First-principles data

Fd-3m MgAl2O4(111)/P63/mmc WSe2(0001) junction | r2SCAN+rVV10 with HSE06 band edges | valence band offset E_v(MgAl2O4) − E_v(WSe2) -0.504 eV | conduction band offset E_c(MgAl2O4) − E_c(WSe2) 5.35 eV
Fm-3m Li2Te(111)/P-3m1 CaMg2Sb2(0001) junction, coincidence cell 2 | r2SCAN+rVV10 with HSE06 band edges | valence band offset E_v(Li2Te) − E_v(CaMg2Sb2) -1.42 eV | conduction band offset E_c(Li2Te) − E_c(CaMg2Sb2) 0.328 eV
P42/nmc HfO2(100)/P42/mnm MgH2(110) junction | r2SCAN+rVV10 with HSE06 band edges | valence band offset E_v(HfO2) − E_v(MgH2) -0.873 eV | conduction band offset E_c(HfO2) − E_c(MgH2) 0.552 eV
P42/mnm SnO2(100)/I41/amd LuVO4(110) junction, coincidence cell 2 | r2SCAN+rVV10 with HSE06 band edges | valence band offset E_v(SnO2) − E_v(LuVO4) -0.102 eV | conduction band offset E_c(SnO2) − E_c(LuVO4) -1.67 eV
Fm-3m NaBr(110)/I4/mmm Na2HgO2(110) junction, coincidence cell 2 | r2SCAN+rVV10 with HSE06 band edges | valence band offset E_v(NaBr) − E_v(Na2HgO2) -0.770 eV | conduction band offset E_c(NaBr) − E_c(Na2HgO2) 1.78 eV
P-3m1 HfS2(0001)/P42/mmc PtS(110) junction, coincidence cell 2 | r2SCAN+rVV10 with HSE06 band edges | valence band offset E_v(HfS2) − E_v(PtS) -1.32 eV | conduction band offset E_c(HfS2) − E_c(PtS) -1.04 eV
F-43m AlAs(100)/Pnma Sr2Ge(001) junction | r2SCAN+rVV10 with HSE06 band edges | valence band offset E_v(AlAs) − E_v(Sr2Ge) -1.15 eV | conduction band offset E_c(AlAs) − E_c(Sr2Ge) 0.0442 eV
Fm-3m RbCl(100)/P213 RuSi(100) junction | r2SCAN+rVV10 with HSE06 band edges | valence band offset E_v(RbCl) − E_v(RuSi) -3.87 eV | conduction band offset E_c(RbCl) − E_c(RuSi) 1.73 eV
Pnma GeSe(100)/Pnma CuSbS2(001) junction | r2SCAN+rVV10 with HSE06 band edges | valence band offset E_v(GeSe) − E_v(CuSbS2) 0.735 eV | conduction band offset E_c(GeSe) − E_c(CuSbS2) 0.427 eV
Pm-3m ScF3(110)/I-42d CuGaS2(101) junction | r2SCAN+rVV10 with HSE06 band edges | valence band offset E_v(ScF3) − E_v(CuGaS2) -5.40 eV | conduction band offset E_c(ScF3) − E_c(CuGaS2) 1.21 eV
Fm-3m LiCl(100)/Fm-3m KBr(100) junction | r2SCAN+rVV10 with HSE06 band edges | valence band offset E_v(LiCl) − E_v(KBr) -1.20 eV | conduction band offset E_c(LiCl) − E_c(KBr) 1.18 eV
R-3 MgPSe3(0001)/P63/mmc LiO(0001) junction | r2SCAN+rVV10 with HSE06 band edges | valence band offset E_v(MgPSe3) − E_v(LiO) -1.64 eV | conduction band offset E_c(MgPSe3) − E_c(LiO) -3.00 eV